compound  space group  system  theory  remark  result
Ti2Co6B  Fm-3m  -  DFT (PBEsol)  -  density of states within about 0.2 eV of the Fermi level 0.842 states/eV per atom; spin polarisation near the Fermi level 10.12 %; shear modulus (Hill average) 114.3 GPa; Young's modulus (Hill average) 293.0 GPa; elastic constant C11 364.1 GPa; elastic constant C12 154.1 GPa
Pt3Ag2  R-3m  -  TM  -  density of states within about 0.2 eV of the Fermi level 0.822 states/eV per atom
Ba2MgSn6  P-3m1, No. 164  -  vdW-DF  doubtful  density of states within about 0.2 eV of the Fermi level 0.448 states/eV per atom
Pd2AuBi  Fm-3m  (110) surface, 9.3 Å film  r2SCAN+SOC  doubtful  density of states within about 0.2 eV of the Fermi level 0.450 states/eV per atom
Ga7Al3  C2/m, No. 12  (110) face, 15.3 Å film  DFT (LDA)  -  density of states within about 0.2 eV of the Fermi level 0.400 states/eV per atom
Nb5Mo4Co  P4/mmm, No. 123  (110) face, 9.0 Å film  hybrid DFT (HSE06)  -  density of states within about 0.2 eV of the Fermi level 0.585 states/eV per atom; spin polarisation near the Fermi level -5.91 %; largest spin moment on one atom 1.949 μB
TlCoCl3  P6_3/mmc, No. 194  -  WC  -  density of states within about 0.2 eV of the Fermi level 0.915 states/eV per atom; spin polarisation near the Fermi level -99.76 %; largest spin moment on one atom 2.416 μB
Sn3Se4  C2/m, No. 12  -  TM  -  density of states within about 0.2 eV of the Fermi level 0.402 states/eV per atom
RuIr2NiAl4  P4mm, No. 99  (110) face, 8.4 Å film  hybrid DFT (HSE06)  -  density of states within about 0.2 eV of the Fermi level 0.321 states/eV per atom
Sc5S2  C2/c, No. 15  (100) face, 14.5 Å film  r2SCAN+D3(BJ)  -  density of states within about 0.2 eV of the Fermi level 0.974 states/eV per atom
Hf4CN3  P4/mmm, No. 123  (110) face, 9.1 Å film  hybrid DFT (HSE06)  -  density of states within about 0.2 eV of the Fermi level 0.205 states/eV per atom
Y2Ni2Se  R-3m, No. 166  -  HISS  -  density of states within about 0.2 eV of the Fermi level 0.309 states/eV per atom; spin polarisation near the Fermi level 4.50 %; largest spin moment on one atom 0.501 μB